formula & symmetry & system & functional & remark & result \\
\hline
TaSi$_3$C$_4$ & #156 & - & GFN1-xTB (tight binding) & - & DOS near E$_F$ (about ±0.2 eV) 0.355 states/eV per atom \\
YCd$_2$NbO$_6$ & #146 & - & SevenNet-l3i5+D3(BJ) (machine-learned potential) & - & B$_0$ 144 GPa \\
Sr$_2$LuBiO$_6$ & #225 & - & SevenNet-l3i5+D3(BJ) (machine-learned potential) & doubtful: the cell is unstable against strain in DFT & polycrystalline longitudinal elastic wave velocity v$_l$ 5.559 km/s; polycrystalline transverse sound velocity 3.091 km/s; elastic Debye temperature θ$_D$ 415.6 K \\
Sr$_2$Zn$_3$Ge & #166 & - & HSE06 hybrid DFT & doubtful: it includes the strain energy of another functional's geometry & E$_{form}$ -0.2 eV/atom \\
NbAsP & #12 & +1.2% [001]/[010] shear strain & DFT (PBEsol) & - & ΔE vs. the undeformed cell 0.814 meV/atom; σ$_{shear}$ 1.304 GPa \\
LaIn$_2$HgSi & #107 & - & HSE06 hybrid DFT & - & lowest Γ-point phonon frequency excluding acoustic modes (imaginary reported as negative) 45.49 cm^-1 \\
LaMnSbO$_6$ & #149 & -3% (10$\bar{1}$0) biaxial strain & HSE06 hybrid DFT & - & max. atomic spin moment m$_s$ 2.725 Bohr magnetons; ΔE vs. the undeformed cell 18.58 meV/atom; mean in-plane stress (negative in compression) -7.675 GPa \\
MgFeNi2C & P4/mmm & -1.5% uniaxial strain along [100], other dimensions held & DFT (PBEsol) & without LO-TO splitting & highest-frequency Γ mode without LO–TO splitting 656 cm^-1 \\
thortveitite (Sc$_2$Si$_2$O$_7$) & - & +1.2% (001) biaxial strain & HSE06 hybrid DFT & - & calculated lowest direct bandgap 6.571 eV \\
SrCuYSe3 & P21/m & on the lattice of SrCuBiSe3 & r2SCAN meta-GGA & - & average distance from each atom to its closest neighbor 2.739 angstrom; mean bond length between the Y site and its 6 nearest neighbours 2.895 angstrom \\
MgLaGa$_2$ & #123 & - & optB88-vdW & without LO-TO splitting & highest-frequency Γ mode without LO–TO splitting 223 cm^-1 \\
Hf$_2$Al & #38 & - & r2SCAN+D3(BJ) & - & calculated electronic band gap 0.0 eV \\
CsRb2TcO4 & I-4 & - & HISS & without LO-TO splitting & highest-frequency Γ mode without LO–TO splitting 849 cm^-1 \\
Ta$_2$Mn$_2$Ir$_3$Rh & #69 & - & AM05 & - & net magnetic moment μ 0.7 μ_B/atom \\
LaGaSe$_2$ & #4 & - & r2SCAN meta-GGA & - & polycrystalline transverse sound velocity 2.350 km/s; elastic Debye temperature θ$_D$ 264.7 K \\
YCuSSe & #35 & - & DFT (PBEsol) & - & E$_{form}$ -1.3 eV/atom \\
KVBr$_6$ & #12 & - & PET-OMat-S (machine-learned potential) & - & E$_{form}$ -1.1 eV/atom \\
Al2SeSH2 & P1 & - & rVV10 & - & arithmetic mean of the Voigt and Reuss shear moduli 12.27 GPa; E$_{Hill}$ 30.09 GPa; Poisson's ratio (Hill) 0.226 \\
AuMg$_2$N & R$\bar{3}$m, #166 & - & DFT (PBEsol) & - & calculated electronic band gap 0.0 eV \\
ordered In$_{0.25}$Ga$_{0.5}$Al$_{0.25}$Sb & #38 & -3% (100) biaxial strain & DFT-LDA & - & ΔE vs. the undeformed cell 18.20 meV/atom; mean in-plane stress (negative in compression) -3.348 GPa \\
LiPbBr$_3$ & #11 & - & DFT (PBEsol) & - & B$_0$ 10 GPa \\
WCu$_2$Ni & #123 & - & r2SCAN meta-GGA & - & calculated density 12.24 g/cm3; average distance from each atom to its closest neighbor 2.460 angstrom; lattice parameter a 3.479 angstrom; lattice constant c 4.143 angstrom; mean bond length between the Cu site and its 12 nearest neighbours 2.623 angstrom \\
VTe$_2$ & #186 & - & HSE12 & - & net magnetic moment μ 0.5 μ_B/atom \\
Pd$_3$In & #221 & +1.5% (111) biaxial strain & r2SCAN meta-GGA & - & lowest Γ-point phonon frequency excluding acoustic modes (imaginary reported as negative) 110.5 cm^-1 \\